| formula | space group | case | theory | remark | result | measured |
|---|---|---|---|---|---|---|
| FeCoB | Fmmm | (110)-oriented surface, 5.3 Å film | PBEsol | - | mean distance to the nearest neighbour 2.037 Å; distance between the film's outermost nuclei 4.657 Å; shortest distance between two atoms 1.971 Å | - |
| Si2CGe | Pmc21 | neutral v_Si (site 2 of 2), 32-atom cell, from the pure elements | PBE | - | defect formation energy 1.17 eV | - |
| Janus PtSSe | - | atomically thin sheet, 2 layers | PBE | doubtful | ionization potential 5.76 eV | - |
| α-Ti | P63/mmc | (0001) surface, 20.4 Å film | LDA | - | surface energy 2.23 J/m² | Ti (P63/mmc): mean surface energy = 1.7 J/m² |
| Ga3AsP2 | P4mm | - | PBE | - | energy of formation -0.04 eV per atom | - |
| ordered Hf0.25Zr0.75N | P-1 | neutral v_N (next to 2 Hf and 4 Zr), 32-atom cell | TPSS | - | density of states within about 0.4 eV of the Fermi level 0.321 states/eV per atom | - |
| Zr2Fe | I4/mcm | neutral Fe vacancy, 24-atom cell | r²SCAN | - | mean outward shift of the defect site's first shell of neighbours 0.033 Å; largest shift of a host atom 0.050 Å | - |
| ThNi | - | (100) film, about 14 Å thick, with Hf for the outermost Th | r²SCAN | - | work function 3.24 eV | - |
| Hg3Zn3Se3Te2S | P31m | Ga substituting for Zn, 1 in 9 | r2SCAN+SOC | doubtful: it includes the strain energy of another functional's geometry | substitution energy 1.06 eV | - |
| Hg3S2Te | P3m1 | In_Hg (next to 3 S and 1 Te), 1 in 12 | r²SCAN | - | theoretical gap between filled and empty levels 0.000 eV | - |
| CdGeO3 | R-3c | (11-20) surface, 10.6 Å film | rev-vdW-DF2 | doubtful: it includes the strain energy of another functional's geometry | surface energy 0.97 J/m² | - |
| Fe2Co2Ni | C2/m | (001) surface, 5.5 Å film | PET-OMat-S (machine-learned potential) | - | surface energy 2.64 J/m² | - |
| A15 Mo3Ga | - | neutral v_Ga, 32-atom cell, Ga-rich | LAK | doubtful: it includes the strain energy of another functional's geometry | defect formation energy 3.42 eV | - |
| lead sulphite | - | atomically thin sheet | r²SCAN | - | energy of formation -1.26 eV per atom | - |
| Sc2InN3 | - | slab cut parallel to the (001) plane, about 10 Å thick ({110} on the underlying cubic axes) | PBEsol | - | theoretical smallest direct gap 0.738 eV | - |
| In3PAsSb | Imm2 | neutral P vacancy, 30-atom cell, from the pure elements | r²SCAN | - | defect formation energy 2.76 eV | - |
| sulfohalite (Na6S2O8FCl) | - | neutral v_S, 36-atom cell | PBE+D3 | - | net spin moment of the cell 6 μB; largest spin moment on one atom 1.426 μB | - |
| Pb3SnI8 | P2/m | sheet, 1 layer | PBE0@PBE | doubtful: the step to a band edge, which was taken from another method's bands, may not hold here | ionization potential 6.79 eV | - |
| Mg2BeCd2Te5 | Cm | As_Te (site 3 of 5), 1 in 15 | r²SCAN | - | lattice constant a 7.662 Å; lattice constant b 4.433 Å; lattice constant c 18.72 Å; mean distance from the doped site to its 4 nearest neighbours 2.540 Å; change in volume per atom -1.861 % | - |
| CoNiCu | Imm2 | - | PET-OMat-S (machine-learned potential) | - | lowest optical phonon at the zone centre (negative if imaginary) 165.9 cm⁻¹ | - |
| GaAl5N6 | R3 | Si_Al (site 3 of 3), 1 in 20 | r²SCAN | doubtful: it includes the strain energy of another functional's geometry | substitution energy 3.49 eV | - |
| In2GaAlSbAs3 | Pmm2 | - | PBEsol | - | shear modulus (Hill average) 30.03 GPa; Young's modulus (Hill average) 76.86 GPa; highest zone-centre vibration of the computed cell 327.8 cm⁻¹; energy of mixing from In2GaAlSb4 and In2GaAlAs4 in the Pmm2 structure 7.994 meV/atom; Poisson's ratio (Hill average) 0.280; Vickers hardness (empirical estimate) 4.534 GPa | - |
| TiW | Cmmm | (010)-oriented surface, 6.8 Å film | PBE+rVV10L | - | theoretical band gap 0.00 eV | - |
| AlBNP | P3m1 | neutral N vacancy, under -1% of biaxial strain in the (0001) plane (on the ordered crystal's own axes), 36-atom cell | PBE | - | largest shift of a host atom 0.079 Å | - |
| Ag3In2Sn | P4/mmm | Li_Ag (next to 4 Ag and 8 In), 8.33% Li | r²SCAN | - | lattice constant a 3.085 Å; lattice constant c 13.10 Å; mean distance from the doped site to its 12 nearest neighbours 3.060 Å; change in volume per atom -0.495 % | - |
| wurtzite cadmium(II) telluride | P63mc | (11-20)-oriented surface, 9.3 Å film | PBE | - | mean distance to the nearest neighbour 2.811 Å; distance between the film's outermost nuclei 7.441 Å; shortest distance between two atoms 2.791 Å | - |
| Ba2SrTi3O9 | P4mm | - | PBEsol | - | lattice constant a 3.945 Å; lattice constant c 12.02 Å | - |
| aluminium nitride | - | (11-20)-oriented surface, 7.8 Å film | PBE | - | theoretical smallest direct gap 2.687 eV | bulk AlN (wurtzite, P63mc): band gap = 6.2 eV (300 K, direct) |
| BiSbSTe2 | Cm | - | r²SCAN | - | mean distance from S to its 3 nearest neighbours 2.848 Å | - |
| CoNi6 | C2/m | - | MEAM (force field) | - | bulk modulus 196 GPa | - |
| Sr2Ni2SiGe | Pmm2 | - | PET-OMat-S (machine-learned potential) | - | energy of formation -0.44 eV per atom | - |
| 3R-niobium(IV) sulfide | - | atomically thin sheet, 1 layer | r2SCAN+D3(BJ) | - | work function 6.23 eV | - |